Computed values

Within PBE0-D3(BJ), gaseous S(NMe2)2 is found to have a S-N bond distance, center to ligand of 1.671 Å, an IAO charge on the central S of 0.41 e and a Bader charge of the central S atom of 0.92 e.